Calculated properties

monoclinic HfO2 [P21/c], F on O's site next to La on Hf's site, charge +1, spin 1/2, on the O site with 3 Hf at a mean 2.08 Å, about C1 symmetry, nucleus: Hf with 7 O at 2.01 to 2.32 Å, 2.11 Å from the atom with the most spin
functional: DFT-HSE06
remark: the isotropic part lacks core polarization
¹⁷⁷Hf principal hyperfine coupling constant (smallest in magnitude): -22.1 MHz
intermediate-magnitude principal value of the ¹⁷⁷Hf hyperfine tensor: -24.5 MHz
¹⁷⁷Hf principal hyperfine coupling constant (largest in magnitude): -26.8 MHz